## Σ61 (954)[-111] symmetric tilt grain boundary in bcc W
RPBE results
remark: not checked against measurements
work of separation, W_sep: 4.94 J m⁻²